First-principles data

anatase titania in I41/amd, #141, Co substituting for Ti, charge +1, spin 1, about Cs symmetry, nucleus: Ti with 6 O at 1.94 to 2.00 Å, 3.01 Å from the atom with the most spin by DD-PBE0 on HSE06 geometries (remark: not checked against measurements; a lower, rearranged state exists) -> quadrupole coupling eQVzz/h of ⁴⁷Ti 7.25 MHz
B1 magnesia, Ti substituting for Mg, charge 0, spin 1, about C2h symmetry, nucleus: Ti with 6 O at 2.14 to 2.19 Å, part of the defect and with the most spin by r²SCAN on HSE06 geometries (remark: not checked against measurements) -> quadrupole coupling eQVzz/h of ⁴⁷Ti -36.4 MHz
monoclinic zirconium oxide, defect pair of Ti substituting for Zr and a vacancy on the O sublattice, charge +1, spin 1/2, on the O site with 3 Zr at a mean 2.09 Å, about C1 symmetry, nucleus: Ti with 6 O at 1.95 to 2.33 Å, part of the defect and with the most spin by r²SCAN on HSE06 geometries (remark: not checked against measurements) -> quadrupole coupling eQVzz/h of ⁴⁷Ti -29.8 MHz
wurtzite aluminium nitride, defect pair of Mg substituting for Al and Ti substituting for Al, charge +1, spin 1/2, about Cs symmetry, nucleus: Ti with 4 N at 1.88 to 1.93 Å, part of the defect, 4.99 Å from the atom with the most spin by r²SCAN on HSE06 geometries (remark: not checked against measurements) -> quadrupole coupling eQVzz/h of ⁴⁷Ti 11.8 MHz